W3MoGeSi7 (Pm) (-3% biaxial strain in the (010) plane) was studied in r2SCAN, where its longest Ge bond length in the first coordination shell equals 2.643 Å and its strain along the (010) plane normal equals 1.047 %. Within LDA, Sn$_{2}$HfGeSi$_{2}$N$_{8}$ (Pm) (biaxial ε$_{∥}$ = +1.6%, (001) plane) is found to have a longest Ge bond length in the first coordination shell of 1.907 Å and a strain along the (001) plane normal of -1.283 %. Within PBEsol, NbNiGe$_{2}$Si$_{2}$ (C2) (pressurized to 10 GPa) is found to have a longest Ge bond length in the first coordination shell of 2.710 Å and a dilatation ΔV/V of -6.466 %. Within rev-vdW-DF2, SnGeSSe (Pmc2$_{1}$) (biaxial ε$_{∥}$ = -1%, (001) plane) is found to have a longest Ge bond length in the first coordination shell of 2.577 Å and a strain along the (001) plane normal of 0.504 %. SnGe$_{2}$SiO$_{8}$ (C2) (biaxial ε$_{∥}$ = -3%, (100) plane) was studied in PBEsol, where its longest Ge bond length in the first coordination shell equals 1.759 Å. Within PBE, Zn$_{2}$GeSiN$_{4}$ (P2$_{1}$) (biaxial ε$_{∥}$ = +4.5%, (100) plane) is found to have a longest Ge bond length in the first coordination shell of 1.921 Å and a strain along the (100) plane normal of -2.471 %. GeSi2N4 (Cc) (+2% biaxial strain in the (001) plane) was studied in PBEsol, where its longest Ge bond length in the first coordination shell equals 1.881 Å and its strain along the (001) plane normal equals -1.248 %. Within rev-vdW-DF2, SnGe3SSe3 (Pm) (+2.4% uniaxial strain along [010]) is found to have a longest Ge bond length in the first coordination shell of 2.635 Å and an average lateral strain of -0.973 %. Within PBE, ZrTi3Si3Ge (Pm) (-2.25% biaxial strain in the (001) plane) is found to have a longest Ge bond length in the first coordination shell of 2.825 Å and a strain along the (001) plane normal of 2.123 %. Within rev-vdW-DF2, alpha-GeS (+1% axial strain in the [001] direction) is found to have a longest Ge bond length in the first coordination shell of 2.463 Å and an average lateral strain of -0.245 %. Ge2SiN4 (Cc) (-1.2% biaxial strain in the (001) plane) was studied in PBEsol, where its longest Ge bond length in the first coordination shell equals 1.867 Å and its strain along the (001) plane normal equals 0.738 %. Within PBEsol, IrNiGe$_{2}$ (Pmn2$_{1}$) is found to have a longest Ge bond length in the first coordination shell of 2.590 Å. NbTi3Si2Ge2 (Pm) (+3% biaxial strain in the (001) plane) was studied in PBE, where its longest Ge bond length in the first coordination shell equals 3.015 Å and its strain along the (001) plane normal equals -2.895 %. Sn$_{3}$Si$_{2}$GeO$_{12}$ (P2) (pressurized to 2.5 GPa) was studied in PBE, where its longest Ge bond length in the first coordination shell equals 1.782 Å and its dilatation ΔV/V equals -6.895 %. GeSi$_{5}$ (C2/m) (biaxial ε$_{∥}$ = +1.2%, (100) plane) was studied in PBEsol, where its longest Ge bond length in the first coordination shell equals 2.423 Å and its strain along the (100) plane normal equals -0.823 %. VGeSi (Fdd2) (-0.75% uniaxial strain along [100]) was studied in r2SCAN, where its longest Ge bond length in the first coordination shell equals 2.804 Å and its average lateral strain equals 0.137 %.